DFT results

| Compound | System | Theory | Remark | Result |
|---|---|---|---|---|
| formation of SiCH3* and an adsorbed hydrogen atom from SiHCH3* on silicon-terminated C49-type TiSi2(021) (Miller indices for a < c < b) | - | harmonic transition-state theory on optB88-vdW//rev-vdW-DF2 | the same calculation in rev-vdW-DF2 missed its lab check on barriers | log10 of the forward rate coefficient in s⁻¹ at 200 °C 10.7; log10 of the forward rate coefficient in s⁻¹ at 300 °C 11.3; log10 of the forward rate coefficient in s⁻¹ at 400 °C 11.6; log10 of the reverse rate constant in s⁻¹ at 300 °C, per site at unit coverages 7.6 |
| the reaction CoI2* → CoI* + I* on Co/Si-terminated CoSi(100) | - | harmonic transition-state theory on RPBE//rev-vdW-DF2 | - | log10 of the forward rate coefficient in s⁻¹ at 200 °C 6.7; log10 of the forward rate coefficient in s⁻¹ at 300 °C 7.7; log10 of the forward rate coefficient in s⁻¹ at 400 °C 8.4; log10 of the reverse rate constant in s⁻¹ at 300 °C, per site at unit coverages 10.7 |
| *SiBr2I → *SiBr2 + *I on TaSi2(10-12) (Si-terminated) | - | harmonic transition-state theory on r2SCAN+rVV10//rev-vdW-DF2 | the same calculation in rev-vdW-DF2 missed its lab check on barriers | log10 of the forward rate coefficient in s⁻¹ at 200 °C 11.7; log10 of the forward rate coefficient in s⁻¹ at 300 °C 11.9; log10 of the forward rate coefficient in s⁻¹ at 400 °C 12.0 |
| surface reaction CHCHO* + O* ⟶ CHCO* + OH* on the Rh(211) slab | - | harmonic transition-state theory on RPBE//rev-vdW-DF2 | - | lg(kf/s⁻¹) at 200 °C, site-normalised, unit coverages -4.8; lg(kf/s⁻¹) at 300 °C, site-normalised, unit coverages -1.7; lg(kf/s⁻¹) at 400 °C, site-normalised, unit coverages 0.5; log10 of the reverse rate constant in s⁻¹ at 300 °C, per site at unit coverages -5.7 |
| reaction Ir(C2H4)2(acac)* + O* → Ir(CH3C(O)CC(CH3)O)(C2H4)2* + OH* on Ir(211) | acac: acetylacetonate | harmonic transition-state theory on optB88-vdW//rev-vdW-DF2 | the same calculation in rev-vdW-DF2 missed its lab check on barriers | lg(kf/s⁻¹) at 200 °C, site-normalised, unit coverages -2.9; lg(kf/s⁻¹) at 300 °C, site-normalised, unit coverages -0.1; lg(kf/s⁻¹) at 400 °C, site-normalised, unit coverages 1.9; log10 of the reverse rate constant in s⁻¹ at 300 °C, per site at unit coverages -11.7 |
| the reaction Al(C2H5)2Cl* → Al(C2H5)2* + Cl* on Al/Rh-terminated RhAl(110) | - | harmonic transition-state theory on RPBE//rev-vdW-DF2 | - | log10 of the forward rate coefficient in s⁻¹ at 200 °C 12.6; log10 of the forward rate coefficient in s⁻¹ at 300 °C 12.9; log10 of the forward rate coefficient in s⁻¹ at 400 °C 13.0; log10 of the reverse rate constant in s⁻¹ at 300 °C, per site at unit coverages 13.1; log10 of the reaction probability per incident gas molecule at 300 °C -2.4 |
| the reaction SiCl3* → SiCl2* + Cl* on Mo(110) | - | harmonic transition-state theory on RPBE//rev-vdW-DF2 | the saddle is mainly another motion than the bond's breaking | log10 of the forward rate coefficient in s⁻¹ at 200 °C 11.9; log10 of the forward rate coefficient in s⁻¹ at 300 °C 12.0; log10 of the forward rate coefficient in s⁻¹ at 400 °C 12.0; log10 of the reverse rate constant in s⁻¹ at 300 °C, per site at unit coverages 6.5 |
| the reaction Ni(CH2CHCH2)* → Ni(CH2CHCH)* + H* on Si-terminated NiSi2(111) | - | harmonic transition-state theory on r2SCAN+rVV10//rev-vdW-DF2 | the same calculation in rev-vdW-DF2 missed its lab check on barriers; the barrier may be too low, as DFT didn't follow the whole path | log10 of the forward rate coefficient in s⁻¹ at 200 °C -7.0; log10 of the forward rate coefficient in s⁻¹ at 300 °C -3.5; log10 of the forward rate coefficient in s⁻¹ at 400 °C -1.0; log10 of the reverse rate constant in s⁻¹ at 300 °C, per site at unit coverages 3.5 |
| surface reaction CH3OH_ads → CH3_ads + OH_ads on NbSi2(10-12), Si termination | - | harmonic transition-state theory on optB88-vdW//rev-vdW-DF2 | the same calculation in rev-vdW-DF2 missed its lab check on barriers; a structure isn't fully relaxed; a lower path, on which other bonds change too, may exist | log10 of the forward rate coefficient in s⁻¹ at 200 °C 6.1; log10 of the forward rate coefficient in s⁻¹ at 300 °C 7.5; log10 of the forward rate coefficient in s⁻¹ at 400 °C 8.4; log10 of the reverse rate constant in s⁻¹ at 300 °C, per site at unit coverages -8.9; log10 of the reaction probability per incident gas molecule at 300 °C -3.7 |
| CH3N* → CH3* + N* on the Al-terminated θ-CuAl2(001) surface | - | harmonic transition-state theory on r2SCAN+rVV10//rev-vdW-DF2 | the same calculation in rev-vdW-DF2 missed its lab check on barriers | log10 of the forward rate coefficient in s⁻¹ at 200 °C -5.4; log10 of the forward rate coefficient in s⁻¹ at 300 °C -2.1; log10 of the forward rate coefficient in s⁻¹ at 400 °C 0.3; log10 of the reverse rate constant in s⁻¹ at 300 °C, per site at unit coverages -4.2 |
| SiCl2CH3* → CH3* + SiCl2* on the Si-terminated (10-11) surface of hexagonal MoSi2 | - | harmonic transition-state theory on optB88-vdW//rev-vdW-DF2 | the same calculation in rev-vdW-DF2 missed its lab check on barriers | log10 of the forward rate coefficient in s⁻¹ at 200 °C 4.8; log10 of the forward rate coefficient in s⁻¹ at 300 °C 6.1; log10 of the forward rate coefficient in s⁻¹ at 400 °C 7.0; log10 of the reverse rate constant in s⁻¹ at 300 °C, per site at unit coverages 3.0 |
| WO2I* → WOI* + O* on the Si-terminated tetragonal WSi2(112) surface | - | harmonic transition-state theory on optB88-vdW//rev-vdW-DF2 | the same calculation in rev-vdW-DF2 missed its lab check on barriers; the saddle has no imaginary mode on a rigid slab | log10 of the forward rate coefficient in s⁻¹ at 200 °C 0.3; log10 of the forward rate coefficient in s⁻¹ at 300 °C 2.5; log10 of the forward rate coefficient in s⁻¹ at 400 °C 4.0 |
| CHCOH* → CCOH* + H* on Ru(10-11) | - | harmonic transition-state theory on r2SCAN+rVV10//rev-vdW-DF2 | the same calculation in rev-vdW-DF2 missed its lab check on barriers | log10 of the forward rate coefficient in s⁻¹ at 200 °C 7.8; log10 of the forward rate coefficient in s⁻¹ at 300 °C 8.8; log10 of the forward rate coefficient in s⁻¹ at 400 °C 9.5; log10 of the reverse rate constant in s⁻¹ at 300 °C, per site at unit coverages 5.2; log10 of the reaction probability per incident gas molecule at 300 °C 0.0 |
| the reaction Co(CO)2* → Co(CO)* + CO* on Co(0001) | - | harmonic transition-state theory on r2SCAN+rVV10//rev-vdW-DF2 | the same calculation in rev-vdW-DF2 missed its lab check on barriers | log10 of the forward rate coefficient in s⁻¹ at 200 °C 11.1; log10 of the forward rate coefficient in s⁻¹ at 300 °C 11.4; log10 of the forward rate coefficient in s⁻¹ at 400 °C 11.7; log10 of the reverse rate constant in s⁻¹ at 300 °C, per site at unit coverages 12.2 |
| reaction Si2* → 2 Si* on Si-terminated CoSi2(111) | - | harmonic transition-state theory on r2SCAN+rVV10//rev-vdW-DF2 | the same calculation in rev-vdW-DF2 missed its lab check on barriers | log10 of the forward rate coefficient in s⁻¹ at 200 °C 9.7; log10 of the forward rate coefficient in s⁻¹ at 300 °C 10.2; log10 of the forward rate coefficient in s⁻¹ at 400 °C 10.6; log10 of the reverse rate constant in s⁻¹ at 300 °C, per site at unit coverages 6.3 |
| reaction SiClCH3* → SiCH3* + Cl* on Si-terminated ZrSi2(021) (axes c < a < b) | - | harmonic transition-state theory on RPBE//rev-vdW-DF2 | - | log10 of the forward rate coefficient in s⁻¹ at 200 °C 7.6; log10 of the forward rate coefficient in s⁻¹ at 300 °C 8.5; log10 of the forward rate coefficient in s⁻¹ at 400 °C 9.1; log10 of the reverse rate constant in s⁻¹ at 300 °C, per site at unit coverages 2.6 |
| reaction Ni(dmap)* → Ni(CH3N(CH2)CH2CH(CH3)O)* + H* on Ni-terminated δ-Ni2Si(100) (axes b < a < c) | dmap: 1-dimethylamino-2-propoxide | harmonic transition-state theory on optB88-vdW//rev-vdW-DF2 | the same calculation in rev-vdW-DF2 missed its lab check on barriers; the barrier may be too low, as DFT didn't follow the whole path | log10 of the forward rate coefficient in s⁻¹ at 200 °C 0.8; log10 of the forward rate coefficient in s⁻¹ at 300 °C 3.0; log10 of the forward rate coefficient in s⁻¹ at 400 °C 4.6; log10 of the reverse rate constant in s⁻¹ at 300 °C, per site at unit coverages 7.8 |
| CCN* dissociation into CN* and C* on the Si-terminated IrSi(011) surface (lattice parameters b < a < c) | - | harmonic transition-state theory on optB88-vdW//rev-vdW-DF2 | the same calculation in rev-vdW-DF2 missed its lab check on barriers | log10 of the forward rate coefficient in s⁻¹ at 200 °C -4.0; log10 of the forward rate coefficient in s⁻¹ at 300 °C -1.0; log10 of the forward rate coefficient in s⁻¹ at 400 °C 1.0; log10 of the reverse rate constant in s⁻¹ at 300 °C, per site at unit coverages 5.3 |
| the reaction Ni(CO)4* → Ni(CO)3* + CO* on Al/Ni-terminated NiAl(110) precovered with 6.4 CO per nm² | 0.94 nm² cell | harmonic transition-state theory on optB88-vdW//rev-vdW-DF2 | the same calculation in rev-vdW-DF2 missed its lab check on clean surfaces' barriers; may be too fast, as any rise to the separated fragments isn't counted | log10 of the forward rate coefficient in s⁻¹ at 200 °C 5.9; log10 of the forward rate coefficient in s⁻¹ at 300 °C 6.7; log10 of the forward rate coefficient in s⁻¹ at 400 °C 7.3 |
| CH2C(O)N(a) → CH2(a) + NCO(a) on the copper (111) surface | - | harmonic transition-state theory on r2SCAN+rVV10//rev-vdW-DF2 | the same calculation in rev-vdW-DF2 missed its lab check on barriers | log10 of the forward rate coefficient in s⁻¹ at 200 °C 5.7; log10 of the forward rate coefficient in s⁻¹ at 300 °C 7.2; log10 of the forward rate coefficient in s⁻¹ at 400 °C 8.2; log10 of the reverse rate constant in s⁻¹ at 300 °C, per site at unit coverages 2.6 |
| decomposition of adsorbed Mo(HCl)(NH2)Cl2 to adsorbed Mo(NH2)Cl2 and HCl over the Mo/N-terminated (001) surface of β-Mo2N | - | harmonic transition-state theory on optB88-vdW//rev-vdW-DF2 | the same calculation in rev-vdW-DF2 missed its lab check on barriers; the barrier may be far too high, as the path may not begin at the reactant's lowest pose; further bonds break past the saddle | log10 of the forward rate coefficient in s⁻¹ at 200 °C 6.6; log10 of the forward rate coefficient in s⁻¹ at 300 °C 7.6; log10 of the forward rate coefficient in s⁻¹ at 400 °C 8.4; log10 of the reverse rate constant in s⁻¹ at 300 °C, per site at unit coverages 7.6 |
| the reaction Hf(HBr)(NH)Br2* → Hf(NH)Br2* + HBr* on Hf/N-terminated HfN(100) | - | harmonic transition-state theory on rev-vdW-DF2 | this method missed its lab check on barriers; freeing the products takes more than this barrier; a reactant or product has no intact minimum; further bonds break past the saddle | log10 of the forward rate coefficient in s⁻¹ at 200 °C 11.1; log10 of the forward rate coefficient in s⁻¹ at 300 °C 11.3; log10 of the forward rate coefficient in s⁻¹ at 400 °C 11.5 |
| the reaction Al(N(CH3)2)3I* → Al(N(CH3)2)3* + I* on Al-terminated γ-TiAl(110) | - | harmonic transition-state theory on r2SCAN+rVV10//rev-vdW-DF2 | the same calculation in rev-vdW-DF2 missed its lab check on barriers; the slab's lower magnetic state isn't used | log10 of the forward rate coefficient in s⁻¹ at 200 °C 4.3; log10 of the forward rate coefficient in s⁻¹ at 300 °C 5.9; log10 of the forward rate coefficient in s⁻¹ at 400 °C 7.1; log10 of the reverse rate constant in s⁻¹ at 300 °C, per site at unit coverages 2.9 |
| the reaction CH3C(CH2)(CH3)NH2* → CH3C(CH2)CH3* + NH2* on N/Ti-terminated TiN(100) | - | harmonic transition-state theory on RPBE//rev-vdW-DF2 | - | log10 of the forward rate coefficient in s⁻¹ at 200 °C 6.6; log10 of the forward rate coefficient in s⁻¹ at 300 °C 8.0; log10 of the forward rate coefficient in s⁻¹ at 400 °C 8.9; log10 of the reverse rate constant in s⁻¹ at 300 °C, per site at unit coverages 5.0 |